Formula	Space group	System	Theory	Remark	Result
beta-gallium oxide	-	tin replacing gallium neighboring zinc replacing gallium, in its lowest form at each charge	HSE06 hybrid DFT	the supercell may bias an open shell's anisotropy; its two charges lie on unlike sites or axes; not checked against measurements	(+1/0) charge transition level above the VBM at -1.5% hydrostatic volume change 0.556 eV; (+1/0) charge transition level above the VBM at +1.5% hydrostatic volume change 0.555 eV; CTL (+1/0) referenced to the valence band edge, -2% in-plane biaxial strain on (001) 0.571 eV; CTL (+1/0) referenced to the valence band edge at -1% strain, uniaxial loading along [100] 0.571 eV; CTL (+1/0) referenced to the valence band edge at +1% strain, uniaxial loading along [100] 0.537 eV
Be/Hf co-substituted wurtzite GaN with cation-site fractions of 8.33% Be and 8.33% Hf	-	stress-free, one quasi-random Ga40Be4Hf4N48 cell	HSE06 hybrid DFT	not checked against measurements	ε⊥(0) relative to c at fixed strain 9.92; static k value along c at fixed strain 11.75
AlN(0001) with 3/4 ML of F (1 ML = one per top-layer Al atom)	-	surface Al atom (bonded to 3 N and F; 1.8 Å below the adsorbate-free surface's top heavy atom; one of 2 alike) beside intact adsorbed MeOH, coverage 1.00 per nm²	r²SCAN+rVV10	the slab has an unscreened polarization field; a bond of the surface opens	min. Al-N bond distance 1.86 Å; largest bond length d(Al–N) 1.93 Å; Al-F bond distance 1.96 Å
P21/c monoclinic phase of Hf0.5Zr0.5O2 with Mg dopants at 6.25% of cation sites and charge-neutralizing O vacancies at 3.12% of sites	-	clamped to the polar phase's (001) plane at 0% biaxial strain, in its own lowest orientation, one quasi-random Hf15Zr15Mg2O62 cell	DFT (PBEsol)	not checked against measurements	film energy relative to the polar orthorhombic phase (Pca2_1) film -47.9 meV per formula unit
grain boundary diffusion of Ca along the Σ5 (210)[001] symmetric tilt grain boundary in fcc Rh	-	-	RPBE	the same calculation in r2SCAN missed its lab check	energy penalty for substitutional occupancy by Ca relative to its most stable state there 0.49 eV; energy of the Ca–vacancy pair on the Rh lattice sites above the Ca ground-state configuration there 0.00 eV; energy difference between the Ca interstitial or interstitialcy and the most stable state of Ca there 1.40 eV
monoclinic ZrO2	P21/c	Tc on Zr's site, charge 0, spin 3/2, about C1 symmetry, nucleus: O with 1 Tc at 2.02 Å and 2 Zr at 2.12 to 2.18 Å, 2.02 Å from the atom with the most spin	r²SCAN on HSE06 geometries	-	¹⁷O quadrupole coupling constant -3.62 MHz; integrated spin magnetization in the atom's Voronoi volume 0.096 electrons
reaction Al(CH3CH(CH2)CH3)3Cl* + TiCpCl2* → Al(CH3CH(CH2)CH3)2Cl* + Ti(CH3CH(CH2)CH3)CpCl2* on Al-terminated Al3Ti(110)	-	-	harmonic transition-state theory on r²SCAN+rVV10//rev-vdW-DF2	the same calculation in rev-vdW-DF2 missed its lab check on barriers; an adsorbate's ring lies on the surface, and has nearly left its metal; may include the slab's own magnetism; further bonds break past the saddle	300 °C reverse rate constant per site at unit coverages, log10(k/s⁻¹) -0.3
decomposition of adsorbed SiH(CH3)3 to adsorbed SiH(CH3)2 and adsorbed CH3 on Mo(110) with 10.7 preadsorbed F atoms per nm²	-	1.12 nm² cell	harmonic transition-state theory on r²SCAN+rVV10//rev-vdW-DF2	the same calculation in rev-vdW-DF2 missed its lab check on clean surfaces' barriers; the layer rearranges into a higher form than its reference, and a lower one may exist; the layer has a lower arrangement that the search missed; only an estimate, as no saddle converged; may be too fast, as any rise to the separated fragments isn't counted	200 °C forward rate constant, log10(k/s⁻¹) 0.4; 300 °C forward rate constant, log10(k/s⁻¹) 2.4; 400 °C forward rate constant, log10(k/s⁻¹) 3.8